With GGA-PBE, we obtain for the (010) Sn₂GeSeTe₂ surface in P2₁/m (thickness t = 8.7 Å) an ionization potential of 4.58 eV.
Calculations on ordered Mg₀.₇₅Zn₀.₂₅F₂ in Immm with GGA-PBEsol yield a mean electron mass of 0.52 electron masses.
With HSE06@PBE, we obtain for LaYAl₂O₆ in R32 a calculated band gap of 6.68 eV.
With vdW-DF-cx, we obtain for a neutral vacant germanium site (site 1 of 3) in ordered Ge₀.₃₇₅Si₀.₆₂₅ in P3m1 (Ge-rich limit, 32-atom supercell) (remark: doubtful: it includes the strain energy of another functional's geometry) a defect formation energy of 3.01 eV.
With GGA-PBEsol, we obtain for the (010) ordered Sc₀.₇₅Al₀.₂₅N surface in C2/m (thickness t = 7.7 Å) an electron affinity of 2.94 eV.
With PBE+D3(BJ), we obtain for ordered Bi₂S₀.₅Se₂.₅ in C2/m an energy of formation of -0.41 eV per atom.
With r²SCAN, we obtain for a neutral Ta vacancy in ZrTa2C3 in P-3m1 (24-atom cell, from the pure elements) a defect formation energy of 5.62 eV.
Calculations on MgSnO3 in R32 with DFT-LDA yield a mean electron mass of 0.25 electron masses.
With r²SCAN, we obtain for ZrGeSi in F222 a calculated band gap of 0.00 eV.
With revPBE, we obtain for ditantalum silicide in I4/mcm (remark: doubtful: it includes the strain energy of another functional's geometry) an energy of formation of -0.51 eV per atom. In experiments on Ta2Si (I4/mcm), the formation enthalpy is -126 kJ/mol (298 K).
Calculations on the (100) HfSnO₄ surface in Cmmm (thickness t = 13.7 Å) with HSE06@PBE yield a calculated smallest direct gap of 3.114 eV.
With GGA-PBEsol, we obtain for the (110) beta-yttrium pyrosilicate surface (thickness t = 5.4 Å) a calculated band gap of 3.66 eV.
Calculations on the (010) ordered CdS₀.₂₅Se₀.₇₅ surface in Cm (thickness t = 6.5 Å) with GGA-PBE yield a surface energy of 0.27 J/m².
With PET-OMAD-S (machine-learned potential), we obtain for neutral antisite silicon on the molybdenum sublattice in W₂MoSi₆ in C222 (36-atom cell, chemical potentials of the pure elements) a defect formation energy of 4.48 eV.
Calculations on a gold atom occupying a lead lattice site in cotunnite (lead(II) chloride) (1 in every 8 substituted) with GGA-PBEsol yield a substitution energy of 3.56 eV.
Calculations on a neutral vacant niobium site (site 3 of 5) in ordered Ta₀.₅Nb₂.₅CN₂ in P1 (24-atom cell, chemical potentials of the pure elements) with SCAN (remark: doubtful: it includes the strain energy of another functional's geometry) yield a defect formation energy of 2.65 eV.
With WC, we obtain for a neutral Pt interstitial in orthorhombic PtSi in Pnma (32-atom cell) a density of states within about 0.4 eV of the Fermi level of 0.241 states/eV per atom.
Calculations on the (100) surface of SrPbHf2O6 in I-42m (8.6 Å film) with GGA-PBEsol yield a calculated band gap of 2.92 eV.
Calculations on a neutral W-on-Mo antisite in WMoS4 in R3m (24-atom cell, from the pure elements) with GGA-PBE (remark: doubtful: it includes the strain energy of another functional's geometry) yield a defect formation energy of 0.13 eV.
Calculations on a zinc atom occupying a copper lattice site (site 4 of 4) in copper iodide in R3m (25% Zn-doped) with GGA-PBEsol yield a lattice constant a of 4.205 Å, a lattice constant c of 44.74 Å, a mean distance from the doped site to its 4 nearest neighbours of 2.922 Å and a change in volume per atom of 8.820 %.
With optB88-vdW, we obtain for a neutral Cu vacancy in Ti2W2Cu in Cm (25-atom cell) a density of states within about 0.4 eV of the Fermi level of 0.985 states/eV per atom.
Calculations on the (001) surface of Mg2Zn in C2/m (7.1 Å film) with GGA-PBEsol yield a surface energy of 0.82 J/m².
Calculations on a scandium atom occupying a zirconium lattice site in Zr₂V₃Fe in R3̄m (12.5% Sc-doped) with DFT-LDA yield a density of states within about 0.4 eV of the Fermi level of 1.001 states/eV per atom.
With r²SCAN, we obtain for Rb₂Al₂As₂O₇ in Imm2 a calculated widest gap near the Fermi level of 3.978 eV and a calculated gap between filled and empty levels of 3.978 eV.